(Mg, Zr) co-doped layered hexagonal AlN with 16.7% Mg and 16.7% Zr on the cation sites, layers held flat, pinned to the wurtzite polymorph's (0001) surface mesh, biaxial in-plane strain of +3%, cation disorder from a single Al₃₂Mg₈Zr₈N₄₈ SQS
functional: r2SCAN+rVV10
effective number of nearest neighbors of N: 4.1
average bond distance of N to its bonded neighbors: 1.965 angstrom

zinc-blende-type AlN alloyed with B and La at cation fractions of 4.17% and 4.17%, respectively, no applied stress, one SQS realization with cell contents Al₄₄B₂La₂N₄₈
functional: r2SCAN+rVV10
effective number of nearest neighbors of N: 3.8
average bond distance of N to its bonded neighbors: 1.881 angstrom

(In, Gd) co-doped layered hexagonal AlN with 16.7% In and 16.7% Gd on the cation sites, layers held flat, no applied stress, one SQS realization with cell contents Al₃₂In₈Gd₈N₄₈
functional: r2SCAN+rVV10
effective number of nearest neighbors of N: 3.8
average bond distance of N to its bonded neighbors: 2.008 angstrom

layered hexagonal (held flat) GaN with Be on 12.5% of the cation sites and Si on 12.5% of the cation sites, stress-free, one quasi-random Ga36Be6Si6N48 cell
functional: r2SCAN+rVV10
effective number of nearest neighbors of N: 3.3
average bond distance of N to its bonded neighbors: 1.865 angstrom

(In, Y) co-doped layered hexagonal AlN with 4.17% In and 4.17% Y on the cation sites, layers held flat, no applied stress, one SQS realization with cell contents Al₄₄In₂Y₂N₄₈
functional: r2SCAN+rVV10
effective number of nearest neighbors of N: 4.5
average bond distance of N to its bonded neighbors: 1.961 angstrom

layered hexagonal (held flat) GaN with Sr on 4.17% of the cation sites and Ge on 4.17% of the cation sites, stress-free, one quasi-random Ga44Sr2Ge2N48 cell
functional: r2SCAN+rVV10
effective number of nearest neighbors of N: 3.5
average bond distance of N to its bonded neighbors: 1.948 angstrom

rock salt GaN with Mg on 16.7% of the cation sites and Ta on 8.33% of the cation sites, stress-free, one quasi-random Ga36Mg8Ta4N48 cell
functional: r2SCAN+rVV10
effective number of nearest neighbors of N: 5.8
average bond distance of N to its bonded neighbors: 2.118 angstrom